Simulation summary

A Cl atom (bonded to 3 Ru of the surface) of the adsorbed product of the step MoO2Cl2 → MoO2Cl* + Cl* on bare (0001)-oriented ruthenium surface (surface coverage 0.99 nm⁻²) was studied in RPBE ΔSCF on r²SCAN+rVV10 geometries (remark: not checked against measurements; the product may have lower forms), where its core-level Cl 2p3/2 binding-energy shift (relative to Cl bonded to Mo in gaseous MoO2Cl2, after adding the adsorbate-free surface's work function) equals -2.70 eV.